DFT results

Within CCSD(T) at the basis limit, the H$_{2}$(H$_{3}$C)Si-OH molecule is found to have a Si-O bond energy of 5.485 eV, a reaction energy with an F atom of -1.227 eV and a reaction energy with a CF radical of -2.253 eV.
the F$_{2}$(HO)Si-OSiH$_{3}$ molecule was studied in CCSD(T) at the basis limit, where its Si-O bond energy equals 6.377 eV, its reaction energy with an F atom equals -0.816 eV and its reaction energy with a CF radical equals -1.693 eV.